First-principles data

* unmodified RuO2 (110) surface, ordered monolayer of the carboxylic acid C9H18O2 (R-COOH → RCOO* + H*, R = octyl, H* on a surface anion): BEEF-vdW on rev-vdW-DF2 geometries (remark: not checked against measurements; r2SCAN+rVV10's magnetism here may be an artefact; a small difference, which magnifies errors; at one density or more, without spin, though the layer may be magnetic) reaction energy per added molecule (on going from 2.55 to 3.40 per nm², negative if favourable) -1.5 eV
* reaction HCOOH* → HCO* + OH* on Rh(211) precovered with 1.7 (MeCp) per nm², periodic surface cell of 1.78 square nanometres: rev-vdW-DF2 (remark: the layer has a lower arrangement that the search missed) C-O distance in the transition state (breaking bond) 1.91 Å, magnitude of the transition state's imaginary frequency (rigid slab) 299 cm-1, net Bader charge on the adsorbate in the transition state -0.49 e, zero-point correction to the forward barrier -0.07 eV
* bare Si0.5Ge0.5(100), with buckled dimers (p(2×2)), Br atom (bonded to Si of the surface) of reacted HBr (split into Br (on Si) and H (on Ge)), coverage 0.82 per nm²: PBEsol ΔSCF on r²SCAN+rVV10 geometries (remark: not checked against measurements; one random arrangement of the alloy; other products may be lower) core-level Br 3d5/2 binding-energy shift (relative to Br bonded to H in gaseous HBr) -3.35 eV
* monoclinic O2Zr, complex of an O vacancy and a substitutional Sc impurity at the Zr site (V(O)–Sc(Zr)), charge 0, spin 1/2, on the O site with 3 Zr at a mean 2.09 Å, about C1 symmetry, nucleus: Zr with 6 O at 2.04 to 2.26 Å, with the most spin: DD-PBE0 on HSE06 geometries (remark: not checked against measurements) quadrupole coupling eQVzz/h of ⁹¹Zr -50.8 MHz
* GaP, Zn in an interstitial position (Zn(i)), in the lowest-lying minimum on its diffusion path: DFT (PBEsol) (remark: a rival form or path lies close; not checked against measurements) lowest principal value of the elastic dipole (positive if it expands the crystal) (charge 0) 7.7 eV, middle principal value of the elastic dipole (positive if it expands the crystal) (charge 0) 7.7 eV, highest principal value of the elastic dipole (positive if it expands the crystal) (charge 0) 9.2 eV
* an O vacancy near the interface of amorphous HfO2 on amorphous SiO2, 5.5 Å into the amorphous SiO2 from interface 1: TASK (remark: one site in one model; the same calculation in HSE06 missed its lab check) transition level above valence band of amorphous HfO2 (+2/0) 0.97 eV
* monoclinic HfO2 (P21/c), complex of a substitutional Y impurity at the Hf site and a substitutional Nb impurity at the Hf site (Y(Hf)–Nb(Hf)), charge +1, spin 1/2, about C1 symmetry, nucleus: O with 3 Hf at 2.06 to 2.17 Å, 2.62 Å from the atom with the most spin: PBEsol on HSE06 geometries isotropic ¹⁷O hyperfine coupling a -9.18 MHz, axial ¹⁷O hyperfine coupling b (A∥ = a + 2b) -17.3 MHz, quadrupole coupling eQVzz/h of ¹⁷O -1.50 MHz, net spin on the atom (in its Voronoi cell) 0.112 electrons
* rutile O2Sn (P42/mnm), substitutional Au impurity at the Sn site (Au(Sn)), spin magnetic moments of 1 and 2 μB in charge states 0 and -1, respectively: HISS (remark: the spin is unsure; this method missed its lab check) transition level above valence band (0/-1) 2.97 eV, transition level below conduction band (0/-1) 1.08 eV
* beta-N4Si3, complex of O in an interstitial position and O in an interstitial position (O(i)–O(i)), spin magnetic moments of 0 and 1 μB in charge states -2 and -3, respectively, metastable in charge state -2: HSE06 hybrid DFT (remark: a lower electronic state was found; one charge is never the lowest (negative U); the pair isn't bound at some charges; such barriers missed their lab check, and real ones can be far lower) classical capture barrier from the configuration-coordinate curves (electron capture at charge -2) 0.20 eV
* Si(110), with one H on each top Si atom, ordered monolayer of the alkyne C10H18 (Si-H* + R-C≡CH → Si-CH=CHR*, R = octyl), 4.79 molecules per nm², 2 per cell: optB88-vdW on rev-vdW-DF2 geometries (remark: not checked against measurements) reaction energy per molecule (from the uncoated surface and the gas, negative if favourable) -2.85 eV
* amorphous phase of In-Ga-Zn-O with 4:1:1 cation stoichiometry, nearest metal to an H on metal at an O vacancy holding one H (charge -1; with two electrons trapped on metals): LAK on r²SCAN geometries (remark: such values missed their lab check; a learned potential made the glass; most sites may ionize in a larger cell; some sites aren't minima in HSE06; most sites are probably less stable than at charge +1) size of the quadrupole coupling C_Q of ⁷¹Ga (mean over 4 sites where that is Ga) 16.6 MHz, size of the quadrupole coupling C_Q of ⁷¹Ga (lowest of 4 sites where that is Ga) 8.4 MHz, size of the quadrupole coupling C_Q of ⁷¹Ga (highest of 4 sites where that is Ga) 29.9 MHz, scatter (1σ) of the size of the quadrupole coupling C_Q of ⁷¹Ga (over 4 sites where that is Ga) 10.1 MHz
* Al(CH3)I2* → AlI2* + CH3* step on Al-terminated D0₂₃ ZrAl3(110): RPBE//rev-vdW-DF2 activation barrier from the adsorbed reactant 0.07 eV, energy of the transition state relative to the gas-phase reactant -0.95 eV